Within r²SCAN with spin–orbit coupling, intermetallic Mg2RuPt9 in #123 is found to have an orbital moment per Ru atom (M ∥ c) of 0.070 μB and a mL(Ru) with spins along the a direction of 0.048 μB.
intermetallic Ni2RuRh in #8 was studied in r²SCAN with spin–orbit coupling, where its μ_orb of Ru (spins ∥ [−0.57 0 1]) equals 0.002 μB, its μ_orb of Rh (spins ∥ [−0.57 0 1]) equals 0.003 μB, its μ_orb of Ru (spins ∥ [0.48 0 1]) equals 0.004 μB and its μ_orb of Rh (spins ∥ [0.48 0 1]) equals 0.004 μB.
C10H10Cl4MnN2 in C2/c was studied in r²SCAN with spin–orbit coupling, where its μ_orb of Mn (spins ∥ [1 0 0.30]) equals 0.005 μB and its Mn orbital moment for magnetization along the b axis equals 0.004 μB.
intermetallic W2Fe3Pt4 in #12 was studied in r²SCAN with spin–orbit coupling, where its μ_orb of W (spins ∥ [1 0 −0.70]) equals 0.031 μB and its orbital magnetic moment of tungsten with spins along [304] equals -0.006 μB.
Within r²SCAN with spin–orbit coupling, the iron cobalt gallium carbide Fe2CoGaC in #12 is found to have a μ_orb of Fe (spins ∥ [1 0 0.09]) of 0.054 μB, a μ_orb of Co (spins ∥ [1 0 0.09]) of 0.051 μB, a μ_orb of Fe (spins ∥ [−0.02 0 1]) of 0.036 μB and a μ_orb of Co (spins ∥ [−0.02 0 1]) of 0.070 μB.
Within r²SCAN with spin–orbit coupling, intermetallic Zr3Co in #63 is found to have a Co orbital moment for magnetization along the b axis of 0.038 μB.
Within r²SCAN with spin–orbit coupling, strontium iron niobate in #123 is found to have an orbital moment per Fe atom (M ∥ c) of 0.013 μB and a mL(Fe) with spins along the a direction of 0.017 μB.
Ni8RhIr2 in C2/m was studied in r²SCAN with spin–orbit coupling, where its μ_orb of Rh (spins ∥ [0.63 0 1]) equals 0.056 μB, its μ_orb of Ir (spins ∥ [0.63 0 1]) equals 0.098 μB, its Rh orbital moment for magnetization along the b axis equals 0.058 μB and its Ir orbital moment for magnetization along the b axis equals 0.102 μB.